Calculations on a random O atom in low-density a-InGaZnO$_{4}$ (ρ = 5.53 g/cm³) (pristine) with LAK with a full core hole on r2SCAN geometries (remark: such values missed their lab check; a learned potential made the glass) yield an onset of the O K-edge absorption (where the cross-section reaches 0.25 Mb, with 1 eV broadening, calibrated to ZnO's measured peak, mean over 64 sites) of 531.95 eV, an onset of the O K-edge absorption (where the cross-section reaches 0.25 Mb, with 1 eV broadening, calibrated to ZnO's measured peak, lowest of 64 sites) of 530.48 eV, an onset of the O K-edge absorption (where the cross-section reaches 0.25 Mb, with 1 eV broadening, calibrated to ZnO's measured peak, highest of 64 sites) of 532.79 eV, a scatter (1σ) of the onset of the O K-edge absorption (over 64 sites) of 0.45 eV, an onset of the O K-edge absorption (where the cross-section reaches 0.25 Mb, with 1 eV broadening, calibrated to ZnO's measured peak, mean over the 5 sites where it's bonded to 2 Ga and 1 Zn) of 532.34 eV and an onset of the O K-edge absorption (where the cross-section reaches 0.25 Mb, with 1 eV broadening, calibrated to ZnO's measured peak, mean over the 5 sites where it's bonded to 1 Ga and 2 Zn) of 532.10 eV.